Simulation summary

ωB97M-V//ωB97X-D3(BJ) gives the Ru(CH₂CHCH₂)₂···HI precursor complex on the gas-phase oxidative-addition pathway to RuH(CH₂CHCH₂)₂I (total electron spin 0) (remark: not checked against measurements) an enthalpy at 298 K with respect to the infinitely separated reactants of -58.9 kJ mol⁻¹.